Q: What does DFT-r2SCAN give for Pd5Sn intermetallic (C2, monoclinic) (remark: without LO-TO splitting)?
A: The highest Γ-point phonon frequency is 202 cm-1.